CoFe₇N₂ (I4/mmm) | DFT (PBEsol) | stiffness matrix element C33 379.2 GPa | stiffness matrix element C44 91.12 GPa | maximum site-projected spin moment 3.006 μB | polycrystalline Poisson's ratio ν (Hill average) 0.307 | longitudinal acoustic velocity (polycrystalline average) 6.600 km s⁻¹ | vt (polycrystal) 3.485 km s⁻¹